DFT results

compound, symmetry, theory, formation energy [eV/atom]
LiY3O3N, Pm-3m, DFT (r2SCAN), -2.8